compound & space group & system & theory & remark & result \\
\hline
Zn5CoZr & P4/mmm, tetragonal & under biaxial strain of -2.4% in the (001) plane & r²SCAN & - & density of electronic states g(E) within roughly 0.2 eV on either side of the Fermi level 0.660 states/eV per atom; strain energy 4.443 meV atom⁻¹; mean in-plane stress (negative in compression) -1.737 GPa \\
Ni2Cr2C & R-3m, rhombohedral & in the Cr2Rh2C lattice & vdW-DF2 & - & density of electronic states g(E) within roughly 0.2 eV on either side of the Fermi level 1.489 states/eV per atom; spin polarization ratio near the Fermi energy -15.42 %; largest on-site spin moment 0.418 Bohr magnetons \\
Nb2Se3 & P2_1/m, monoclinic & applied [001]–[010] shear of +4.5% & PBEsol & - & density of electronic states g(E) within roughly 0.2 eV on either side of the Fermi level 0.441 states/eV per atom; strain energy 6.780 meV atom⁻¹; shear stress τ 2.462 GPa \\
Ru2Ni3Al3Si2 & Amm2 & +2% biaxial strain in the (001) plane & HSE06 & - & density of electronic states g(E) within roughly 0.2 eV on either side of the Fermi level 0.193 states/eV per atom; strain energy 11.69 meV atom⁻¹; mean in-plane stress (negative in compression) 7.521 GPa \\
HgAgLa2 & Fm-3m, cubic & - & PBEsol & doubtful & density of electronic states g(E) within roughly 0.2 eV on either side of the Fermi level 1.164 states/eV per atom \\
ZrIr2Co & P4/mmm & -3.6% biaxial strain in the (100) plane & r²SCAN & - & density of electronic states g(E) within roughly 0.2 eV on either side of the Fermi level 0.789 states/eV per atom; mean magnitude of the group velocity on the Fermi surface 4.251 10⁵ m/s; strain energy 55.80 meV atom⁻¹; mean in-plane stress (negative in compression) -17.85 GPa \\
strontium molybdate(IV) & Imma, orthorhombic & +1.5% uniaxial deformation along [001] & HSE12+SOC & doubtful & density of electronic states g(E) within roughly 0.2 eV on either side of the Fermi level 0.332 states/eV per atom \\
In2Cu2Pd3 & R-3m, rhombohedral & under biaxial strain of -0.5% in the (0001) plane & r²SCAN & - & density of electronic states g(E) within roughly 0.2 eV on either side of the Fermi level 0.337 states/eV per atom; strain energy 0.681 meV atom⁻¹; mean in-plane stress (negative in compression) -1.406 GPa \\
VCr2MgB4 & Pmmm & - & PBEsol & - & density of electronic states g(E) within roughly 0.2 eV on either side of the Fermi level 0.426 states/eV per atom; arithmetic mean of the Voigt and Reuss shear moduli 172.3 GPa; polycrystalline Young's modulus (Hill) 401.0 GPa; isotropic Poisson ratio (VRH) 0.164; longitudinal sound velocity vl (polycrystalline) 9.239 km s⁻¹; transverse sound velocity vt of the polycrystalline aggregate 5.858 km s⁻¹ \\
AlAuCo & F-43m, cubic & - & optB88-vdW & not the ground state & density of electronic states g(E) within roughly 0.2 eV on either side of the Fermi level 1.826 states/eV per atom; mean magnitude of the group velocity on the Fermi surface 1.711 10⁵ m/s; spin polarization ratio near the Fermi energy -74.60 %; largest on-site spin moment 1.473 Bohr magnetons \\
Hf2CuZnO6 & R3, rhombohedral & - & LDA & - & density of electronic states g(E) within roughly 0.2 eV on either side of the Fermi level 0.419 states/eV per atom; spin polarization ratio near the Fermi energy -99.01 %; largest on-site spin moment 0.588 Bohr magnetons \\
3R-tantalum disulfide & - & under biaxial strain of +1% in the (0001) plane & r2SCAN+rVV10 & - & density of electronic states g(E) within roughly 0.2 eV on either side of the Fermi level 0.770 states/eV per atom; mean magnitude of the group velocity on the Fermi surface 2.610 10⁵ m/s \\